Computed values

formula & symmetry & theory & remark & top zone-centre optical mode [cm^-1] \\
\hline
Ag3AsCa3P2 & P-6, #174 & DFT (LDA) & without LO-TO splitting & 273 \\
FeMn4Ta5 & P4/mmm, #123 & DFT (PBEsol) & without LO-TO splitting & 292 \\
PtIn4 & Im-3m & optB88-vdW & without LO-TO splitting & 176 \\
BiCd2InO6 & R3, #146 & SevenNet-0 (machine-learned potential) & without LO-TO splitting & 564 \\
H2Na2Te & C2/c, #15 & AM05 & without LO-TO splitting & 3845 \\
AgLuPb & P63mc, #186 & PET-OMat-S (machine-learned potential) & without LO-TO splitting & 141 \\
SiV2 & I4/mmm, #139 & PET-OMat-S (machine-learned potential) & without LO-TO splitting & 373 \\
Lu2O2Sb & I4/mmm, #139 & hybrid DFT (HSE06) & without LO-TO splitting & 577 \\